{"formula": "V6CN5", "sg": "P2/m", "case": "(001) biaxial strain, ε = -1%", "xc": "optB86b-vdW", "DOS near EF (about ±0.4 eV) [states/eV per atom]": 0.787}
{"formula": "IrMoSiGe", "sg": "Pmm2", "xc": "DFT (PBEsol)", "DOS near EF (about ±0.4 eV) [states/eV per atom]": 0.565}
{"formula": "ZnNb2Se6", "sg": "P42/mnm", "xc": "DFT (PBEsol)", "DOS near EF (about ±0.4 eV) [states/eV per atom]": 0.492}
{"formula": "TaNbCo3Ga", "sg": "P-6m2", "case": "-2.4% uniaxial strain along [0001], other dimensions held", "xc": "DFT (r2SCAN)", "DOS near EF (about ±0.4 eV) [states/eV per atom]": 1.127}
{"formula": "VAuO2", "sg": "R-3m", "case": "spin polarisation off", "xc": "DFT (PBEsol)", "DOS near EF (about ±0.4 eV) [states/eV per atom]": 0.679}
{"formula": "Nb2CN", "sg": "R-3m", "xc": "DFT (r2SCAN)", "DOS near EF (about ±0.4 eV) [states/eV per atom]": 0.296}
{"formula": "MoTa5C3N3", "sg": "P3m1", "xc": "TPSS", "DOS near EF (about ±0.4 eV) [states/eV per atom]": 0.344}
{"formula": "TiZrSe4", "sg": "P-3m1", "case": "at the lattice parameters of ZrSnSe4", "xc": "PBE+D3(BJ)", "remark": "doubtful", "DOS near EF (about ±0.4 eV) [states/eV per atom]": 0.260}
{"formula": "Nb2Ti5N7", "sg": "C2/m", "xc": "DFT (r2SCAN)", "DOS near EF (about ±0.4 eV) [states/eV per atom]": 0.395}
{"formula": "Nb4C3Al MAX phase", "xc": "DFT (PBE)", "DOS near EF (about ±0.4 eV) [states/eV per atom]": 0.282}
{"formula": "CoTi2La3O9", "sg": "P4/mmm", "case": "P = 16 GPa", "xc": "DFT (LDA)", "DOS near EF (about ±0.4 eV) [states/eV per atom]": 0.288, "electron spin polarization in an energy window around EF [%]": -3.40, "maximum local spin moment [μB]": 0.312}
{"formula": "OsNa2Se4", "sg": "P-62m", "xc": "DFT (r2SCAN)", "DOS near EF (about ±0.4 eV) [states/eV per atom]": 0.622}
{"formula": "WHfN2", "sg": "P-6", "xc": "DFT (r2SCAN)", "DOS near EF (about ±0.4 eV) [states/eV per atom]": 0.146}
{"formula": "MoPtSe3Te", "sg": "P3m1", "xc": "DFT (LDA)", "DOS near EF (about ±0.4 eV) [states/eV per atom]": 0.337}
{"formula": "BiIn3Au8", "sg": "P-6m2", "xc": "DFT (PBEsol)", "remark": "doubtful", "DOS near EF (about ±0.4 eV) [states/eV per atom]": 0.344}
{"formula": "Ti2TaBa3O9", "sg": "P4/mmm", "xc": "DFT (LDA)", "remark": "doubtful", "DOS near EF (about ±0.4 eV) [states/eV per atom]": 0.193}
{"formula": "Ge4TeS3Se4", "sg": "P3m1", "case": "on the lattice of Pt4TeS3Se4", "xc": "DFT (PBEsol)", "DOS near EF (about ±0.4 eV) [states/eV per atom]": 0.417}
{"formula": "Mo2WN3", "sg": "Cmc2_1", "case": "(001) biaxial strain, ε = -0.75%", "xc": "DFT (PBEsol)", "DOS near EF (about ±0.4 eV) [states/eV per atom]": 0.453, "strain energy [meV/atom]": 2.709, "half-trace of the in-plane stress tensor (compression negative) [GPa]": -5.560}
{"formula": "Pt3Ni6TaTi2", "sg": "Pmm2", "xc": "DFT (r2SCAN)", "DOS near EF (about ±0.4 eV) [states/eV per atom]": 0.562}
{"formula": "MnMg6LiO8", "sg": "P4/mmm", "xc": "DFT (PBEsol)", "DOS near EF (about ±0.4 eV) [states/eV per atom]": 0.046, "electron spin polarization in an energy window around EF [%]": 46.47, "maximum local spin moment [μB]": 3.165}
{"formula": "CoNd2O4", "sg": "Fmmm", "xc": "DFT (PBEsol)", "remark": "not the ground state; doubtful: the average over energy may be far from the value at the Fermi level itself, and can even change the other way", "DOS near EF (about ±0.4 eV) [states/eV per atom]": 1.763}
{"formula": "Ti3O5", "sg": "C2/m", "case": "+1% biaxial strain in the (100) plane", "xc": "DFT (LDA)", "DOS near EF (about ±0.4 eV) [states/eV per atom]": 0.413}
{"formula": "Ni4Ti4GeSi3", "sg": "Pm", "xc": "DFT (r2SCAN)", "DOS near EF (about ±0.4 eV) [states/eV per atom]": 0.466}
{"formula": "Ge3Si3Sb8", "sg": "Pm", "xc": "DFT (PBEsol)", "remark": "doubtful", "DOS near EF (about ±0.4 eV) [states/eV per atom]": 0.312}
{"formula": "TaTi3O8", "sg": "P2/m", "case": "at the lattice parameters of Ti3VO8", "xc": "DFT (LDA)", "remark": "doubtful", "DOS near EF (about ±0.4 eV) [states/eV per atom]": 0.346}
{"formula": "MnSeTe", "sg": "P2_1/c", "case": "under uniaxial strain of +2.4% in the [001] direction", "xc": "DFT (PBE)", "DOS near EF (about ±0.4 eV) [states/eV per atom]": 0.637, "electron spin polarization in an energy window around EF [%]": 11.37, "maximum local spin moment [μB]": 3.438}
{"formula": "AlTlMg10", "sg": "C2", "xc": "DFT (r2SCAN)", "DOS near EF (about ±0.4 eV) [states/eV per atom]": 0.362}
{"formula": "Nb3W3Co6Ag", "sg": "Cm", "case": "+2.25% shear strain between [010] and [001]", "xc": "DFT (PBEsol)", "DOS near EF (about ±0.4 eV) [states/eV per atom]": 1.100, "strain energy [meV/atom]": 2.070, "tangential stress [GPa]": 2.218}
{"formula": "MoW3Si8", "sg": "C2/m", "case": "under uniaxial strain of +0.75% in the [010] direction", "xc": "DFT (PBE)", "DOS near EF (about ±0.4 eV) [states/eV per atom]": 0.128}
{"formula": "CoNiAl4", "sg": "P4/nmm", "xc": "DFT (r2SCAN)", "DOS near EF (about ±0.4 eV) [states/eV per atom]": 0.538}
{"formula": "Ba2Ni5Ge4", "sg": "C2/m", "case": "-1.6% biaxial strain in the (010) plane", "xc": "DFT (PBEsol)", "DOS near EF (about ±0.4 eV) [states/eV per atom]": 0.585, "strain energy [meV/atom]": 4.843, "half-trace of the in-plane stress tensor (compression negative) [GPa]": -2.685}
{"formula": "Mn3S4", "sg": "Fd-3m", "case": "+3.6% biaxial strain parallel to (111), zero out-of-plane strain", "xc": "DFT (PBE)", "DOS near EF (about ±0.4 eV) [states/eV per atom]": 0.562, "electron spin polarization in an energy window around EF [%]": 72.10, "maximum local spin moment [μB]": 3.904}